largely disordered Hf3Rh on amorphous ZrO2 with 7 O/nm² between them
functional: r²SCAN with HSE06 band edges
remark: a learned potential made the glass; doubtful
p-type SBH: 4.374 eV

BaCo on a-SiO₂
functional: r²SCAN with HSE06 band edges
remark: a learned potential made the glass; doubtful
p-type SBH: 6.514 eV

HfCo₂/AlGaN₂ (0001) metal-semiconductor junction
functional: r²SCAN with HSE06 band edges
remark: this method failed its lab check
n-type SBH: 0.35 eV
p-type SBH: 3.83 eV

lead (001) bonded to Mo-terminated molybdenum monocarbide (0001)
functional: r²SCAN+rVV10
reversible work per unit area to separate the interface into two free surfaces: 2.23 J/m^2
work of adhesion (capped at twice the metal surface energy): 0.93 J/m^2
wetting angle θ: 0 deg
interfacial separation: 2.47 Å